DFT results

formula & space group & case & functional & remark & result \\
\hline
Cs$_3$P$_2$Br$_9$ & P$\bar{3}$m1, #164 & - & SevenNet-0 (machine-learned potential) & - & ΔH$_f$ -1.1 eV atom⁻¹ \\
SrAg$_2$ intermetallic & Imma, #74 & Sr-site Hf, 1 in 8 & r2SCAN+rVV10 & doubtful: it includes the strain energy of another functional's geometry & energy of substitution 2.6 eV \\
sodium copper fluoride Na$_2$CuF$_4$ & P2$_1$/c, #14 & - & HSE & doubtful & calculated width of the largest electronic gap close to E$_F$ 5.015 eV \\
cesium tin lead iodide Cs$_3$Sn$_2$PbI$_9$ & P$\bar{3}$m1, #164 & - & SevenNet-0 (machine-learned potential) & - & ω$_{max}$(Γ) of the simulation cell 112.3 cm^-1 \\